Compound  Symmetry  Functional  Remark  Result
Y2Hf3Si4  P21/c, no. 14  r²SCAN  -  Y 4d electron count per atom (filled states) 2.2; Y 4d-band center vs. EF (occupied states) -2.22 eV; Hf 5d electron count per atom (filled states) 3.2; Hf 5d-band center vs. EF (occupied states) -2.05 eV; Si 3p electron count per atom (filled states) 3.0; Si 3p-band center vs. EF (occupied states) -2.83 eV
YbAuIn  P-62m, no. 189  r²SCAN  -  ε2 at 3 eV excluding the intraband (Drude) term 9.7; ε2 at 5 eV excluding the intraband (Drude) term 4.7
La3YRu2  C2/m  r²SCAN  -  unscreened Drude plasma frequency ħω_p 2.72 eV; smallest principal value of unscreened ħω_p 2.06 eV; first (lowest) plasmon energy 11.57 eV; opaque-surface solar absorptance α_sol 50 %; visible light transmittance of a 10 nm film 24 %; energy width ΔE of the hyperbolic window 0.00 eV
WFeRhPt  I-4m2, no. 119  r²SCAN  -  normalized volume derivative of the magnetic moment, (V/M)(dM/dV) 0.99; modulus of hydrostatic compression 271 GPa
Li6RuH8  Fm-3m  r²SCAN  -  avg. Bader charge (Li) 0.88 e; avg. Bader charge (Ru) 0.06 e; avg. Bader charge (H) -0.66 e
KCoVSe3  P21/m, no. 11  r²SCAN  -  V/N 23.4 Å³/atom
Ca8CuAu2  Cm  r²SCAN  -  Ca-3d N(EF) per eV per Ca atom 0.63; Cu-3d N(EF) per eV per Cu atom 0.047; Au-5d N(EF) per eV per Au atom 0.040
RbFeMo2O8  P-3m1  r2SCAN+U  -  basal-plane hole effective mass 4.1 m0
Li2Ag2TiS4  I-42m, no. 121  r2SCAN shifted to the HSE06 gap  -  theoretical offset of the absorption onset above the band gap 0.44 eV; direct optical absorption onset E_onset at 10 μm⁻¹ 3.35 eV; α at 589 nm (direct transitions only) 0.00 per μm; maximum theoretical PV efficiency for a 0.5-micrometer-thick absorber (direct absorption only) 5.2 %
C20H10F8O4  P-1, no. 2  r2SCAN+rVV10  -  energy above the hull (EAH) 333 meV per atom; cohesive energy of the solid 5.21 eV atom⁻¹; density 1.82 g/cc
NdPd2O4  I41/a, no. 88  r²SCAN  metallic, and in good metals electrons carry most of the heat  ratio of bulk to shear moduli (K/G) 3.45; longitudinal sound velocity 5.32 km s⁻¹; S-wave velocity VS 2.43 km s⁻¹; average acoustic velocity 2.74 km s⁻¹; θ_Debye 351 K; minimum lattice contribution to the thermal conductivity 1.0 W m-1 K-1
ThRhSn  P-62m, no. 189  r²SCAN  -  average atomic basin volume of thorium from Bader analysis 22.5 Å3; average atomic basin volume of rhodium from Bader analysis 22.4 Å3; average atomic basin volume of tin from Bader analysis 22.8 Å3
C9H10ClCuNO3P  P-1, no. 2  r2SCAN+rVV10  -  Cl 3p electron count per atom (filled states) 5.6; chlorine 3p band centre (filled states only, valence band top at zero) -2.76 eV
HfZrRuRh  F-43m, no. 216  r²SCAN  -  DOS at EF 0.77 per eV per atom
ZnRhSnS4  Imma  r²SCAN  -  absolute local spin moment on Rh including SOC 0.35 μB
CaAgSb  P63mc, no. 186  r2SCAN+rVV10  -  energy separation between the two highest valence bands 0.00 eV